Simulation summary

| Formula | System | Functional | Remark | Result |
|---|---|---|---|---|
| SiO$_{2}$(101) surface (α-cristobalite) bearing 4.9 OH/nm² as single silanols | reaction O-H* + Mn(EtCp)2 → O-Mn(EtCp)* + EtCpH (first ligand exchange), 1.63 nm² cell | r2SCAN+rVV10 | this method missed its lab check on barriers; a higher saddle may lie on the way; a spin crossing wasn't calculated; the path ends above the lowest product, and the step's own rise may be far lower | overall barrier (largest rise from any state to a later one, desorption included) 1.12 eV |
| gas-phase ion-pair formation e⁻ + SeH(hmds) → SeH⁻ + hmds⁺ (rearranged) + e⁻ | hmds: bis(trimethylsilyl)amido | ωB97M-V//ωB97X-D3(BJ) | not checked against measurements | thermochemical threshold energy at 0 K 6.01 eV |